First-principles data

1. As2Se3 in the amorphous state, reaction As-As + H2 → As-H + H-As of one molecule with one As-As bond, at one 2.51 Å bond picked for a low transition state and as typical, with the attacked As bonded to 1 Se and 2 As, and the leaving As to 2 Se and 1 As at angles of 89° and 107° to the bond, in the product: r²SCAN+rVV10 (remark: a learned potential made the glass) Bader charge of the attacked As 0.43 e, Bader charge of the leaving As 0.60 e, Bader charge of the molecule's attacking H -0.22 e, Bader charge of the transferred H -0.22 e